Ti2TaNb (P21/m) (2 + 2 superlattice) was studied in HSE, where its calculated E_gap equals 0.00 eV. A free-standing 2D crystal of InGaSe2 (two layers, turned 180°, Se over a hollow) was studied in LDA, where its calculated E_gap equals 1.01 eV.